Simulation summary

- amorphous InGaZnO_x (In/Ga/Zn molar ratio 1/3/6), O atom (bonded to 1 Ga and 2 Zn; to 1 Ga and 3 Zn without the defect; 2.62 Å from the defect) at an O vacancy (charge 0; the missing O was bonded to 1 Ga and 3 Zn; nearest metals Zn at 2.1 Å, Zn at 2.1 Å, Zn at 2.5 Å, Ga at 2.6 Å and Ga at 3.1 Å): DFT-r2SCAN (remark: such values missed their lab check; a learned potential made the glass) quadrupole coupling C_Q of ¹⁷O 2.87 MHz, field-gradient asymmetry η 0.27
- amorphous InGaZnO_x (In/Ga/Zn molar ratio 3/2/1), O atom (bonded to 1 In and 2 Ga; 2.53 Å from the defect) at an O vacancy holding one H (charge -1; as H on metal; the missing O was bonded to 2 In and 2 Ga; nearest metals In at 2.0 Å, In at 2.3 Å, Ga at 2.3 Å, Ga at 2.3 Å and In at 2.9 Å): DFT-r2SCAN (remark: such values missed their lab check; a learned potential made the glass; it may ionize in a larger cell; metals trap two of the electrons, and in HSE06 such forms are almost never as stable as charge +1) quadrupole coupling C_Q of ¹⁷O 3.73 MHz, field-gradient asymmetry η 0.32
- InGaZnO$_{4}$ in a low-density amorphous state at 5.53 g/cm³, O atom (bonded to 1 In, 1 Ga and 1 Zn; 2.82 Å from the defect) at an O vacancy holding two H (charge 0; as two H on metals; the missing O was bonded to 1 In and 2 Ga; nearest metals Ga at 1.6 Å, In at 2.2 Å, Ga at 2.5 Å, Zn at 2.9 Å and Ga at 3.6 Å): DFT-r2SCAN (remark: such values missed their lab check; a learned potential made the glass) quadrupole coupling C_Q of ¹⁷O -4.39 MHz, field-gradient asymmetry η 0.51
- amorphous InGaZnO_x (In/Ga/Zn molar ratio 1/3/2), O atom (bonded to 2 In and 2 Zn at 1.92 to 2.14 Å), non-defective cell, melt-quench realization 7: LAK on r²SCAN geometries (remark: such values missed their lab check; a learned potential made the glass) quadrupole coupling C_Q of ¹⁷O 2.75 MHz
- amorphous InGaZnO_x (In/Ga/Zn molar ratio 10/1/1), O atom (bonded to 4 In; 3.05 Å from the defect) at interstitial H (charge -1; as a hydroxyl; nearest metals In at 2.4 Å, In at 2.5 Å, In at 2.6 Å, In at 2.9 Å and In at 3.1 Å): HSE06 on r²SCAN geometries (remark: such values missed their lab check; a learned potential made the glass; it may ionize in a larger cell; metals trap two of the electrons, and in HSE06 such forms are almost never as stable as charge +1; the sign means little, as η is near 1) quadrupole coupling C_Q of ¹⁷O -1.28 MHz
- amorphous In-Ga oxide (In:Ga = 1:5), O atom (bonded to 3 Ga; 1.78 Å from the defect) at interstitial H (charge +1; as a hydroxyl; nearest metals Ga at 2.3 Å, Ga at 2.4 Å, Ga at 2.5 Å, Ga at 2.8 Å and Ga at 3.4 Å): DFT-r2SCAN (remark: such values missed their lab check; a learned potential made the glass; includes a lasting rearrangement of the glass) quadrupole coupling C_Q of ¹⁷O 4.29 MHz, field-gradient asymmetry η 0.19
- amorphous InGaZnO_x (In/Ga/Zn molar ratio 4/2/3), O atom (neighbours Zn at 2.00 Å (which has 5 O), In at 2.10 Å (4 O), In at 2.30 Å (5 O), In at 2.31 Å (5 O); 2.6 Å from the defect) at an O vacancy (charge 0; the missing O was bonded to 1 In, 1 Ga and 1 Zn; nearest metals Ga at 1.6 Å, Zn at 1.7 Å, In at 2.3 Å, In at 3.0 Å and Zn at 3.1 Å): LAK on r²SCAN geometries (remark: such values missed their lab check; a learned potential made the glass) quadrupole coupling C_Q of ¹⁷O -3.16 MHz, field-gradient asymmetry η 0.33
- amorphous In-Ga-Zn oxide (In:Ga:Zn = 5:1:6), O atom (bonded to 2 In and 2 Zn; 2.80 Å from the defect) at an O vacancy holding one H (charge -1; as H on metal; the missing O was bonded to 1 In and 3 Zn; nearest metals Zn at 1.6 Å, Zn at 1.8 Å, In at 2.0 Å, Zn at 2.2 Å and Zn at 3.1 Å): LAK on r²SCAN geometries (remark: such values missed their lab check; a learned potential made the glass; it may ionize in a larger cell; metals trap two of the electrons, and in HSE06 such forms are almost never as stable as charge +1) quadrupole coupling C_Q of ¹⁷O -2.98 MHz
- amorphous InGaZnO_x (In/Ga/Zn molar ratio 4/1/1), O atom (bonded to 2 In and 1 Ga; 2.55 Å from the defect) at interstitial H (charge -1; as H on metal; nearest metals In at 1.9 Å, Zn at 2.0 Å, In at 2.0 Å, Ga at 3.2 Å and In at 3.5 Å): LAK on r²SCAN geometries (remark: such values missed their lab check; a learned potential made the glass; usually not the lowest form at this charge) quadrupole coupling C_Q of ¹⁷O 4.20 MHz
- a-In-Zn-O (cation ratio In:Zn = 1:1), O atom (bonded to 2 In and 2 Zn; 3.18 Å from the defect) at interstitial H (charge +1; as a hydroxyl; nearest metals Zn at 2.3 Å, Zn at 2.5 Å, In at 2.6 Å, Zn at 2.9 Å and In at 2.9 Å): HSE06 on r²SCAN geometries (remark: such values missed their lab check; a learned potential made the glass) quadrupole coupling C_Q of ¹⁷O -2.14 MHz
- amorphous In-Ga-Zn oxide (In:Ga:Zn = 1:2:1), O atom (bonded to 2 In and 1 Ga; 2.86 Å from the defect) at an O vacancy holding two H (charge +2; as one H on metal and a hydroxyl; the missing O was bonded to 2 In, 1 Ga and 1 Zn; nearest metals Zn at 2.0 Å, Ga at 2.1 Å, In at 2.5 Å, In at 2.9 Å and Ga at 3.2 Å): LAK on r²SCAN geometries (remark: such values missed their lab check; a learned potential made the glass) quadrupole coupling C_Q of ¹⁷O 4.42 MHz
- a-In-Ga-O (cation ratio In:Ga = 2:1), O atom (bonded to 3 In and 1 Ga; 3.63 Å from the defect) at an O vacancy holding two H (charge 0; as two H on metals; the missing O was bonded to 4 In; nearest metals In at 2.1 Å, In at 2.2 Å, In at 2.6 Å, In at 2.6 Å and In at 3.5 Å): DFT-r2SCAN (remark: such values missed their lab check; a learned potential made the glass) quadrupole coupling C_Q of ¹⁷O 2.55 MHz, field-gradient asymmetry η 0.85
- amorphous In-Zn oxide (In:Zn = 5:1), O atom (neighbours In at 2.05 Å (which has 4 O), In at 2.06 Å (6 O), In at 2.07 Å (6 O); 2.53 Å from the defect) at interstitial H (charge -1; as H on metal; nearest metals Zn at 1.6 Å, In at 1.9 Å, In at 2.9 Å, Zn at 3.1 Å and In at 3.5 Å): LAK on r²SCAN geometries (remark: such values missed their lab check; a learned potential made the glass; usually not the lowest form at this charge) quadrupole coupling C_Q of ¹⁷O 5.27 MHz, field-gradient asymmetry η 0.03
- a-In-Ga-O (cation ratio In:Ga = 1:1), O atom (bonded to 2 In and 1 Ga at 1.80 to 2.18 Å), non-defective cell, melt-quench realization 2: r²SCAN with semicore states (remark: such values missed their lab check; a learned potential made the glass; the sign means little, as η is near 1) quadrupole coupling C_Q of ¹⁷O 5.72 MHz
- amorphous In-Ga-Zn oxide (In:Ga:Zn = 1:1:4), O atom (neighbours Ga at 1.87 Å (which has 4 O), Zn at 2.02 Å (4 O), Zn at 2.08 Å (4 O), Zn at 2.31 Å (4 O); 2.75 Å from the defect) at an O vacancy holding one H (charge +1; as H on metal; the missing O was bonded to 2 Ga and 1 Zn; nearest metals Zn at 1.9 Å, Ga at 1.9 Å, Ga at 1.9 Å, Ga at 3.2 Å and Ga at 3.4 Å): HSE06 on r²SCAN geometries (remark: such values missed their lab check; a learned potential made the glass) quadrupole coupling C_Q of ¹⁷O -3.67 MHz, field-gradient asymmetry η 0.62
- amorphous InGaZnO_x (In/Ga/Zn molar ratio 1/1/2), O atom (bonded to 3 In and 1 Zn; 2.93 Å from the defect) at interstitial H (charge -1; as H on metal; nearest metals Zn at 1.7 Å, Zn at 1.9 Å, In at 2.2 Å, Zn at 2.7 Å and Ga at 3.5 Å): DFT-r2SCAN (remark: such values missed their lab check; a learned potential made the glass; usually not the lowest form at this charge) quadrupole coupling C_Q of ¹⁷O 3.58 MHz, field-gradient asymmetry η 0.86
- amorphous In-Ga-Zn oxide (In:Ga:Zn = 2:1:1), O atom (bonded to 2 In and 1 Zn at 1.89 to 2.14 Å), defect-free, quenched sample 1: r²SCAN with semicore states (remark: such values missed their lab check; a learned potential made the glass) quadrupole coupling C_Q of ¹⁷O 4.43 MHz
- a-In-Ga-O (cation ratio In:Ga = 3:1), O atom (bonded to 2 In and 1 Ga; 4.00 Å from the defect) at interstitial H (charge +1; as a hydroxyl; nearest metals In at 2.6 Å, In at 2.6 Å, Ga at 2.8 Å, In at 2.8 Å and In at 3.2 Å): DFT-r2SCAN (remark: such values missed their lab check; a learned potential made the glass; includes a lasting rearrangement of the glass) quadrupole coupling C_Q of ¹⁷O 4.05 MHz, field-gradient asymmetry η 0.27
- amorphous In-Ga-Zn oxide (In:Ga:Zn = 3:1:2), O atom (bonded to 1 In, 1 Ga and 1 Zn at 1.81 to 2.14 Å), defect-free, quenched sample 3: LAK on r²SCAN geometries (remark: such values missed their lab check; a learned potential made the glass) quadrupole coupling C_Q of ¹⁷O 4.52 MHz
- amorphous In-Ga oxide (In:Ga = 1:2), O atom (bonded to 3 Ga at 1.85 to 1.98 Å), defect-free, quenched sample 2: r²SCAN with semicore states (remark: such values missed their lab check; a learned potential made the glass) quadrupole coupling C_Q of ¹⁷O 6.56 MHz
- amorphous InGaZnO_x (In/Ga/Zn molar ratio 2/1/2), O atom (bonded to 1 In, 1 Ga and 1 Zn; 3.37 Å from the defect) at an O vacancy (charge 0; the missing O was bonded to 3 In and 1 Ga; nearest metals Ga at 1.6 Å, In at 1.9 Å, In at 2.4 Å, In at 2.4 Å and Ga at 3.5 Å): LAK on r²SCAN geometries (remark: such values missed their lab check; a learned potential made the glass) quadrupole coupling C_Q of ¹⁷O 3.98 MHz
- a-In-Zn-O (cation ratio In:Zn = 1:2), O atom (bonded to 2 In and 2 Zn; 2.92 Å from the defect) at an O vacancy holding two H (charge +2; as one H on metal and a hydroxyl; the missing O was bonded to 2 In and 2 Zn; nearest metals Zn at 2.0 Å, In at 2.1 Å, In at 2.6 Å, Zn at 3.0 Å and Zn at 3.0 Å): LAK on r²SCAN geometries (remark: such values missed their lab check; a learned potential made the glass) quadrupole coupling C_Q of ¹⁷O -0.89 MHz
- Ga$_{2}$O$_{3}$ in the amorphous state, O atom (bonded to 4 Ga; 3.74 Å from the defect) at an O vacancy holding two H (charge +2; as one H on metal and a hydroxyl; the missing O was bonded to 3 Ga; nearest metals Ga at 1.8 Å, Ga at 1.8 Å, Ga at 2.6 Å, Ga at 3.1 Å and Ga at 3.5 Å): HSE06 on r²SCAN geometries (remark: such values missed their lab check; a learned potential made the glass; the sign means little, as η is near 1) quadrupole coupling C_Q of ¹⁷O 2.86 MHz
- In$_{2}$O$_{3}$ in the amorphous state, O atom (bonded to 4 In; 2.73 Å from the defect) at interstitial H (charge +1; as a hydroxyl; nearest metals In at 2.5 Å, In at 2.5 Å, In at 2.7 Å, In at 2.8 Å and In at 2.9 Å): LAK on r²SCAN geometries (remark: such values missed their lab check; a learned potential made the glass) quadrupole coupling C_Q of ¹⁷O -2.74 MHz
- amorphous InGaZnO_x (In/Ga/Zn molar ratio 5/1/3), O atom (bonded to 2 In and 2 Zn; 3.13 Å from the defect) at an O vacancy holding one H (charge -1; as H on metal; the missing O was bonded to 1 Ga and 2 Zn; nearest metals Zn at 2.0 Å, Zn at 2.0 Å, Ga at 2.1 Å, In at 2.6 Å and Ga at 3.3 Å): HSE06 on r²SCAN geometries (remark: such values missed their lab check; a learned potential made the glass; metals trap two of the electrons, and in HSE06 such forms are almost never as stable as charge +1; the sign means little, as η is near 1) quadrupole coupling C_Q of ¹⁷O -3.67 MHz
- amorphous InGaZnO_x (In/Ga/Zn molar ratio 2/2/1), O atom (bonded to 1 In, 1 Ga and 2 Zn; 3.51 Å from the defect) at interstitial H (charge -1; as H on metal; nearest metals Ga at 1.6 Å, Ga at 2.4 Å, Zn at 2.5 Å, Zn at 3.0 Å and In at 3.5 Å): HSE06 on r²SCAN geometries (remark: such values missed their lab check; a learned potential made the glass; usually not the lowest form at this charge; includes a lasting rearrangement of the glass) quadrupole coupling C_Q of ¹⁷O 2.23 MHz
- amorphous Ga-Zn oxide (Ga:Zn = 1:2), O atom (bonded to 1 Ga and 3 Zn; 2.78 Å from the defect) at interstitial H (charge -1; as a hydroxyl; nearest metals Zn at 2.4 Å, Ga at 2.4 Å, Zn at 2.4 Å, Zn at 2.7 Å and Zn at 2.7 Å): HSE06 on r²SCAN geometries (remark: such values missed their lab check; a learned potential made the glass; metals trap two of the electrons, and in HSE06 such forms are almost never as stable as charge +1) quadrupole coupling C_Q of ¹⁷O 3.40 MHz
- a-Ga-Zn-O (cation ratio Ga:Zn = 1:5), O atom (bonded to 2 Ga and 1 Zn at 1.84 to 1.93 Å), non-defective cell, melt-quench realization 2: HSE06 on r²SCAN geometries (remark: such values missed their lab check; a learned potential made the glass) quadrupole coupling C_Q of ¹⁷O 5.56 MHz
- amorphous In-Zn oxide (In:Zn = 1:3), O atom (bonded to 4 In; 3.14 Å from the defect) at an O vacancy (charge 0; the missing O was bonded to 2 In and 2 Zn; nearest metals Zn at 1.6 Å, Zn at 1.8 Å, In at 1.9 Å, In at 2.8 Å and Zn at 2.9 Å): LAK on r²SCAN geometries (remark: such values missed their lab check; a learned potential made the glass) quadrupole coupling C_Q of ¹⁷O -1.75 MHz
- a-Ga-Zn-O (cation ratio Ga:Zn = 1:1), O atom (bonded to 1 Ga and 3 Zn at 1.82 to 2.33 Å), non-defective cell, melt-quench realization 2: LAK on r²SCAN geometries (remark: such values missed their lab check; a learned potential made the glass; the sign means little, as η is near 1) quadrupole coupling C_Q of ¹⁷O 3.25 MHz